Computed values

Y3TaPd12 intermetallic (P4/mmm, tetragonal), neutral V_Pd (site 2 of 5), 32-atom supercell | SOGGA | mean density of states in a window of roughly ±0.4 eV centred on EF: 0.320 states/eV per atom
Pd3IrGe2Si2 (Pm, monoclinic) | HSEsol | mean density of states in a window of roughly ±0.4 eV centred on EF: 0.190 states/eV per atom
titanium tantalum niobium carbide Ti4TaNb3C8 (C2/m, monoclinic) | r2SCAN-L | mean density of states in a window of roughly ±0.4 eV centred on EF: 0.316 states/eV per atom
FeRuCoNi intermetallic (Fmmm, orthorhombic) | HISS | mean density of states in a window of roughly ±0.4 eV centred on EF: 0.316 states/eV per atom | spin polarization near the Fermi level: -22.69 % | largest single-site spin moment (m_max): 3.276 Bohr magnetons
Cu3Sn (P63/mmc), In substituting for Cu, 1 in 18 | PBEsol | mean density of states in a window of roughly ±0.4 eV centred on EF: 0.244 states/eV per atom
Zr2PdAl3 intermetallic (R-3m, rhombohedral), Hf_Zr, 1 of 8 replaced | HISS | mean density of states in a window of roughly ±0.4 eV centred on EF: 0.578 states/eV per atom
Mg3RuRh2Sn3 (P-62m) | rVV10 | mean density of states in a window of roughly ±0.4 eV centred on EF: 0.492 states/eV per atom
Pt7Ag5 intermetallic (Cm, monoclinic), Fe_Pt (site 5 of 7), 1 of 21 replaced | PBEsol | mean density of states in a window of roughly ±0.4 eV centred on EF: 0.814 states/eV per atom | spin polarization near the Fermi level: -4.98 % | largest single-site spin moment (m_max): 3.238 Bohr magnetons
YNiZn4 intermetallic (P-6m2, hexagonal) | BEEF-vdW | mean density of states in a window of roughly ±0.4 eV centred on EF: 0.549 states/eV per atom
ScHf2Rh4Zn intermetallic (R-3m, rhombohedral), Al_Zn, 1 of 4 replaced | r²SCAN | mean density of states in a window of roughly ±0.4 eV centred on EF: 0.552 states/eV per atom
titanium selenide Ti5Se4 (I4/m, tetragonal), Te_Se, 1 of 12 replaced | LDA | mean density of states in a window of roughly ±0.4 eV centred on EF: 0.799 states/eV per atom
PdTe2 (P-3m1) | r2SCAN+SOC | mean density of states in a window of roughly ±0.4 eV centred on EF: 0.480 states/eV per atom